TaSi$_2$(10$\bar{1}$2)-Si surface carrying an atomic F adlayer, simulation cell of 1.53 nm² in the surface plane by r2SCAN+rVV10//rev-vdW-DF2 (remark: not checked against measurements; the surface itself rearranges; at best metastable in rev-vdW-DF2; may be far too high, as forms that rebuild the surface were set aside) -> ΔE$_f$ per adsorbate at 21.0 nm^-2 vs. F$_2$(g), mean -3.98 eV
adlayer of NH on the Al termination of Al$_3$Ti(110), simulation cell of 1.4 nm² in the surface plane by r2SCAN+rVV10//rev-vdW-DF2 (remark: not checked against measurements) -> mean formation energy per adsorbate at 0.7 per nm², against NH$_3$(g) and H$_2$(g) -1.08 eV, mean formation energy per adsorbate at 2.1 per nm², against NH$_3$(g) and H$_2$(g) -1.13 eV, mean formation energy per adsorbate at 4.3 per nm², against NH$_3$(g) and H$_2$(g) -1.03 eV, mean formation energy per adsorbate at 12.9 per nm², against NH$_3$(g) and H$_2$(g) -0.87 eV
(111) facet of NiSi, Ni/Si-terminated, with adsorbed SiF, simulation cell of 1.16 nm² in the surface plane by RPBE//rev-vdW-DF2 (remark: not checked against measurements) -> ΔE$_f$ per adsorbate at θ = 0.9 nm⁻² (ref. HF(g), SiH$_4$(g), H$_2$(g)) -1.66 eV, ΔE$_f$ per adsorbate at θ = 3.5 nm⁻² (ref. HF(g), SiH$_4$(g), H$_2$(g)) -1.39 eV, ΔE$_f$ per adsorbate at θ = 6.9 nm⁻² (ref. HF(g), SiH$_4$(g), H$_2$(g)) -1.12 eV, ΔE$_f$ per adsorbate at θ = 8.6 nm⁻² (ref. HF(g), SiH$_4$(g), H$_2$(g)) -1.00 eV, ΔE$_f$ per adsorbate at θ = 10.4 nm⁻² (ref. HF(g), SiH$_4$(g), H$_2$(g)) -0.94 eV, ΔE$_f$ per adsorbate at θ = 13.0 nm⁻² (ref. HF(g), SiH$_4$(g), H$_2$(g)) -0.61 eV
adlayer of CH$_3$O on the Si termination of Mo$_5$Si$_3$(110), simulation cell of 1.01 nm² in the surface plane by optB88-vdW//rev-vdW-DF2 (remark: not checked against measurements; the surface itself rearranges; may be far too high, as forms that rebuild the surface were set aside) -> ΔE$_f$ per adsorbate at θ = 12.9 nm⁻² (ref. CH$_4$(g), H$_2$O(g), H$_2$(g)) 0.81 eV
Ru(10$\bar{1}$5) surface covered with Me-amd ligands, 1.69 nm² cell, Me-amd: N,N'-dimethylacetamidinate by RPBE//rev-vdW-DF2 (remark: not checked against measurements; a forced packing, past saturation) -> ΔE$_f$ per adsorbate at θ = 4.7 nm⁻² (ref. CH$_4$(g), NH$_3$(g), H$_2$(g)) 6.45 eV
adlayer of acac on Sc/Si-terminated ScSi(010) (axes c < a < b), 1.6 nm² cell, acac: acetylacetonate by rev-vdW-DF2 (remark: not checked against measurements) -> ΔE$_f$ per adsorbate at θ = 0.6 nm⁻² (ref. CH$_4$(g), H$_2$O(g), H$_2$(g)) 2.17 eV, ΔE$_f$ per adsorbate at θ = 2.5 nm⁻² (ref. CH$_4$(g), H$_2$O(g), H$_2$(g)) 2.08 eV, ΔE$_f$ per adsorbate at θ = 3.1 nm⁻² (ref. CH$_4$(g), H$_2$O(g), H$_2$(g)) 2.24 eV
NH(ads) layer on TiSi(210) (Si-term., b < c < a), simulation cell of 0.97 nm² in the surface plane by optB88-vdW//rev-vdW-DF2 (remark: not checked against measurements) -> mean formation energy per adsorbate at 1.0 per nm², against NH$_3$(g) and H$_2$(g) -1.00 eV, mean formation energy per adsorbate at 4.1 per nm², against NH$_3$(g) and H$_2$(g) -0.92 eV, mean formation energy per adsorbate at 6.2 per nm², against NH$_3$(g) and H$_2$(g) -0.79 eV, mean formation energy per adsorbate at 8.2 per nm², against NH$_3$(g) and H$_2$(g) -0.76 eV, mean formation energy per adsorbate at 9.2 per nm², against NH$_3$(g) and H$_2$(g) -0.68 eV, mean formation energy per adsorbate at 10.3 per nm², against NH$_3$(g) and H$_2$(g) -0.62 eV
adlayer of CH$_3$O on Al-terminated γ-TiAl(110), simulation cell of 1.37 nm² in the surface plane by RPBE//rev-vdW-DF2 (remark: not checked against measurements; the surface itself rearranges; may be far too high, as forms that rebuild the surface were set aside) -> ΔE$_f$ per adsorbate at θ = 12.4 nm⁻² (ref. CH$_4$(g), H$_2$O(g), H$_2$(g)) 1.24 eV
B adlayer on the Rh(211) surface, simulation cell of 1.07 nm² in the surface plane by r2SCAN+rVV10//rev-vdW-DF2 (remark: the surface itself rearranges; the slab's lower magnetic state isn't used) -> mean formation energy per adsorbate at 3.7 per nm², against BH$_3$(g) and H$_2$(g) -2.17 eV, mean formation energy per adsorbate at 9.4 per nm², against BH$_3$(g) and H$_2$(g) -2.03 eV, mean formation energy per adsorbate at 10.3 per nm², against BH$_3$(g) and H$_2$(g) -2.02 eV, mean formation energy per adsorbate at 16.9 per nm², against BH$_3$(g) and H$_2$(g) -1.71 eV, mean formation energy per adsorbate at 20.6 per nm², against BH$_3$(g) and H$_2$(g) -1.60 eV, mean formation energy per adsorbate at 22.5 per nm², against BH$_3$(g) and H$_2$(g) -1.58 eV
CH$_3$C on Ir(211), simulation cell of 1.09 nm² in the surface plane by rev-vdW-DF2 -> mean formation energy per adsorbate at 0.9 per nm², against CH$_4$(g) and H$_2$(g) 0.73 eV, mean formation energy per adsorbate at 2.7 per nm², against CH$_4$(g) and H$_2$(g) 0.77 eV, mean formation energy per adsorbate at 3.7 per nm², against CH$_4$(g) and H$_2$(g) 0.80 eV, mean formation energy per adsorbate at 4.6 per nm², against CH$_4$(g) and H$_2$(g) 0.83 eV, mean formation energy per adsorbate at 5.5 per nm², against CH$_4$(g) and H$_2$(g) 0.85 eV, mean formation energy per adsorbate at 7.3 per nm², against CH$_4$(g) and H$_2$(g) 0.97 eV
CH$_3$O on Mo(321), simulation cell of 1.11 nm² in the surface plane by rev-vdW-DF2 -> ΔE$_f$ per adsorbate at θ = 11.7 nm⁻² (ref. CH$_4$(g), H$_2$O(g), H$_2$(g)) 0.04 eV
an adlayer of N(CH3)2 on Al/Rh-terminated RhAl(110), 1.01 nm² cell by optB88-vdW//rev-vdW-DF2 (remark: not checked against measurements; at best metastable in rev-vdW-DF2; a forced packing, past saturation; may be far too high, as forms that rebuild the surface were set aside) -> ΔE$_f$ per adsorbate at θ = 7.9 nm⁻² (ref. CH$_4$(g), NH$_3$(g), H$_2$(g)) 3.07 eV
acac overlayer on the mixed Al/Ni termination of NiAl(110), 1.64 nm² cell, acac: acetylacetonate by optB88-vdW//rev-vdW-DF2 (remark: not checked against measurements) -> ΔE$_f$ per adsorbate at θ = 0.6 nm⁻² (ref. CH$_4$(g), H$_2$O(g), H$_2$(g)) 3.79 eV, ΔE$_f$ per adsorbate at θ = 1.2 nm⁻² (ref. CH$_4$(g), H$_2$O(g), H$_2$(g)) 3.65 eV, ΔE$_f$ per adsorbate at θ = 1.8 nm⁻² (ref. CH$_4$(g), H$_2$O(g), H$_2$(g)) 3.60 eV, ΔE$_f$ per adsorbate at θ = 2.4 nm⁻² (ref. CH$_4$(g), H$_2$O(g), H$_2$(g)) 3.59 eV, ΔE$_f$ per adsorbate at θ = 3.0 nm⁻² (ref. CH$_4$(g), H$_2$O(g), H$_2$(g)) 3.68 eV, ΔE$_f$ per adsorbate at θ = 3.7 nm⁻² (ref. CH$_4$(g), H$_2$O(g), H$_2$(g)) 3.97 eV
SiH$_3$ on Cu(111), simulation cell of 0.9 nm² in the surface plane by RPBE//rev-vdW-DF2 -> mean formation energy per adsorbate at 7.8 per nm², against SiH$_4$(g) and H$_2$(g) 0.38 eV
NH$_2$ adlayer on the Al-terminated θ-CuAl$_2$(001) surface, simulation cell of 1.46 nm² in the surface plane by r2SCAN+rVV10//rev-vdW-DF2 (remark: not checked against measurements; the surface itself rearranges; at best metastable in rev-vdW-DF2; lies above a mixture of thinner and denser layers in rev-vdW-DF2; may be far too high, as forms that rebuild the surface were set aside) -> mean formation energy per adsorbate at 12.3 per nm², against NH$_3$(g) and H$_2$(g) -0.81 eV, mean formation energy per adsorbate at 13.7 per nm², against NH$_3$(g) and H$_2$(g) -0.70 eV
P/t-MoSi$_2$(112) adlayer system with atomic P on the Si termination, simulation cell of 1.24 nm² in the surface plane by optB88-vdW//rev-vdW-DF2 (remark: not checked against measurements; the surface itself rearranges; at best metastable in rev-vdW-DF2; may be far too high, as forms that rebuild the surface were set aside) -> mean formation energy per adsorbate at 16.9 per nm², against PH$_3$(g) and H$_2$(g) -0.13 eV
NiSi$_2$(111)-Si surface carrying an atomic C adlayer, simulation cell of 1.15 nm² in the surface plane by optB88-vdW//rev-vdW-DF2 (remark: not checked against measurements; the surface itself rearranges; lies above a mixture of thinner and denser layers in rev-vdW-DF2) -> mean formation energy per adsorbate at 3.5 per nm², against CH$_4$(g) and H$_2$(g) 2.81 eV
O adatoms on the Si-terminated (011) surface of MnP-type RhSi (axes b < a < c), simulation cell of 1.58 nm² in the surface plane by r2SCAN+rVV10//rev-vdW-DF2 (remark: not checked against measurements; the surface itself rearranges; lies above a mixture of thinner and denser layers in rev-vdW-DF2) -> ΔE$_f$ per adsorbate at 5.1 nm^-2 vs. O$_2$(g), mean -2.42 eV, ΔE$_f$ per adsorbate at 7.6 nm^-2 vs. O$_2$(g), mean -2.62 eV
B adlayer on the Ni(111) surface, simulation cell of 0.85 nm² in the surface plane by rev-vdW-DF2 (remark: not checked against measurements; lies above a mixture of thinner and denser layers in rev-vdW-DF2) -> mean formation energy per adsorbate at 16.5 per nm², against BH$_3$(g) and H$_2$(g) -1.11 eV, mean formation energy per adsorbate at 18.9 per nm², against BH$_3$(g) and H$_2$(g) -1.13 eV
(111) facet of Al$_3$Sc, Al/Sc-terminated, with adsorbed C$_2$H$_5$, simulation cell of 1.16 nm² in the surface plane by rev-vdW-DF2 (remark: not checked against measurements; at best metastable in rev-vdW-DF2; a forced packing, past saturation) -> mean formation energy per adsorbate at 12.1 per nm², against CH$_4$(g) and H$_2$(g) 2.87 eV
an adlayer of atomic C on N-terminated ε-TaN(10-11), 1.12 nm² cell by r2SCAN+rVV10//rev-vdW-DF2 (remark: not checked against measurements) -> mean formation energy per adsorbate at 0.9 per nm², against CH$_4$(g) and H$_2$(g) 1.89 eV, mean formation energy per adsorbate at 3.6 per nm², against CH$_4$(g) and H$_2$(g) 2.01 eV
an adlayer of atomic Br on Si-terminated NbSi2(10-12), 1.53 nm² cell by r2SCAN+rVV10//rev-vdW-DF2 (remark: not checked against measurements) -> ΔE$_f$ per adsorbate at 0.7 nm^-2 vs. Br$_2$(g), mean -2.20 eV, ΔE$_f$ per adsorbate at 2.6 nm^-2 vs. Br$_2$(g), mean -2.22 eV, ΔE$_f$ per adsorbate at 3.9 nm^-2 vs. Br$_2$(g), mean -2.19 eV, ΔE$_f$ per adsorbate at 5.2 nm^-2 vs. Br$_2$(g), mean -2.12 eV
adlayer of PtCp on Si-terminated PtSi(011) (axes b < a < c), simulation cell of 1.58 nm² in the surface plane by rev-vdW-DF2 (remark: not checked against measurements; the surface itself rearranges) -> average formation energy per adsorbate at a coverage of 3.8 nm⁻², relative to bulk Pt and gas-phase CH$_4$ and H$_2$ 5.30 eV, average formation energy per adsorbate at a coverage of 4.4 nm⁻², relative to bulk Pt and gas-phase CH$_4$ and H$_2$ 5.47 eV
CH$_2$CHCH$_2$ adlayer on the Si-terminated IrSi(011) surface (axes b < a < c), simulation cell of 1.57 nm² in the surface plane by optB88-vdW//rev-vdW-DF2 (remark: not checked against measurements; at best metastable in rev-vdW-DF2; a forced packing, past saturation) -> mean formation energy per adsorbate at 8.3 per nm², against CH$_4$(g) and H$_2$(g) 3.25 eV
Cl adlayer on the W(110) surface, simulation cell of 1.14 nm² in the surface plane by optB88-vdW//rev-vdW-DF2 -> ΔE$_f$ per adsorbate at 12.3 nm^-2 vs. Cl$_2$(g), mean -2.08 eV, ΔE$_f$ per adsorbate at 14.1 nm^-2 vs. Cl$_2$(g), mean -1.65 eV
an adlayer of N(CH3)2 on Si-terminated CoSi2(111), 1.12 nm² cell by r2SCAN+rVV10//rev-vdW-DF2 (remark: not checked against measurements; the surface itself rearranges; a forced packing, past saturation) -> ΔE$_f$ per adsorbate at θ = 8.1 nm⁻² (ref. CH$_4$(g), NH$_3$(g), H$_2$(g)) 3.20 eV
adlayer of acac on Ru/Si-terminated CsCl-type RuSi(110), 1.7 nm² cell, acac: acetylacetonate by optB88-vdW//rev-vdW-DF2 (remark: not checked against measurements) -> ΔE$_f$ per adsorbate at θ = 0.6 nm⁻² (ref. CH$_4$(g), H$_2$O(g), H$_2$(g)) 4.30 eV, ΔE$_f$ per adsorbate at θ = 1.2 nm⁻² (ref. CH$_4$(g), H$_2$O(g), H$_2$(g)) 4.24 eV, ΔE$_f$ per adsorbate at θ = 1.8 nm⁻² (ref. CH$_4$(g), H$_2$O(g), H$_2$(g)) 4.23 eV, ΔE$_f$ per adsorbate at θ = 2.4 nm⁻² (ref. CH$_4$(g), H$_2$O(g), H$_2$(g)) 4.32 eV, ΔE$_f$ per adsorbate at θ = 2.9 nm⁻² (ref. CH$_4$(g), H$_2$O(g), H$_2$(g)) 4.37 eV, ΔE$_f$ per adsorbate at θ = 3.5 nm⁻² (ref. CH$_4$(g), H$_2$O(g), H$_2$(g)) 4.60 eV
an adlayer of CH on Si-terminated Mo3Si(110), 1.35 nm² cell by RPBE//rev-vdW-DF2 (remark: not checked against measurements) -> mean formation energy per adsorbate at 0.7 per nm², against CH$_4$(g) and H$_2$(g) 1.67 eV, mean formation energy per adsorbate at 3.0 per nm², against CH$_4$(g) and H$_2$(g) 1.65 eV, mean formation energy per adsorbate at 5.9 per nm², against CH$_4$(g) and H$_2$(g) 1.75 eV, mean formation energy per adsorbate at 8.9 per nm², against CH$_4$(g) and H$_2$(g) 1.86 eV, mean formation energy per adsorbate at 11.8 per nm², against CH$_4$(g) and H$_2$(g) 1.97 eV
an adlayer of atomic Al on Al/Ir-terminated IrAl(110), 1.02 nm² cell by RPBE//rev-vdW-DF2 (remark: not checked against measurements) -> mean formation energy per adsorbate under Al-rich conditions (μ_Al of the bulk solid) at 1.0 nm⁻² -0.67 eV, mean formation energy per adsorbate under Al-rich conditions (μ_Al of the bulk solid) at 3.9 nm⁻² -0.56 eV, mean formation energy per adsorbate under Al-rich conditions (μ_Al of the bulk solid) at 9.8 nm⁻² -0.42 eV, mean formation energy per adsorbate under Al-rich conditions (μ_Al of the bulk solid) at 11.7 nm⁻² -0.40 eV, mean formation energy per adsorbate under Al-rich conditions (μ_Al of the bulk solid) at 13.7 nm⁻² -0.36 eV, mean formation energy per adsorbate under Al-rich conditions (μ_Al of the bulk solid) at 15.6 nm⁻² -0.33 eV
an adlayer of SiF on Si-terminated HfSi(210) (axes b < c < a), 1.07 nm² cell by r2SCAN+rVV10//rev-vdW-DF2 (remark: not checked against measurements) -> ΔE$_f$ per adsorbate at θ = 3.7 nm⁻² (ref. HF(g), SiH$_4$(g), H$_2$(g)) -1.52 eV, ΔE$_f$ per adsorbate at θ = 7.5 nm⁻² (ref. HF(g), SiH$_4$(g), H$_2$(g)) -1.49 eV, ΔE$_f$ per adsorbate at θ = 9.4 nm⁻² (ref. HF(g), SiH$_4$(g), H$_2$(g)) -1.44 eV, ΔE$_f$ per adsorbate at θ = 11.2 nm⁻² (ref. HF(g), SiH$_4$(g), H$_2$(g)) -1.39 eV, ΔE$_f$ per adsorbate at θ = 12.2 nm⁻² (ref. HF(g), SiH$_4$(g), H$_2$(g)) -1.35 eV, ΔE$_f$ per adsorbate at θ = 13.1 nm⁻² (ref. HF(g), SiH$_4$(g), H$_2$(g)) -1.28 eV
an adlayer of NH2 on Hf/N-terminated HfN(100), 1.03 nm² cell by optB88-vdW//rev-vdW-DF2 (remark: not checked against measurements; the surface itself rearranges; the program warned about an electronic state) -> mean formation energy per adsorbate at 12.7 per nm², against NH$_3$(g) and H$_2$(g) -1.02 eV, mean formation energy per adsorbate at 13.6 per nm², against NH$_3$(g) and H$_2$(g) -0.83 eV, mean formation energy per adsorbate at 14.6 per nm², against NH$_3$(g) and H$_2$(g) -0.63 eV
adlayer of atomic Ti on Si/Ti-terminated C54-TiSi2(131) (axes a < b < c), simulation cell of 1.11 nm² in the surface plane by optB88-vdW//rev-vdW-DF2 (remark: not checked against measurements; lies above a mixture of thinner and denser layers in rev-vdW-DF2) -> mean formation energy per adsorbate under Ti-rich conditions (μ_Ti of the bulk solid) at 9.0 nm⁻² 0.24 eV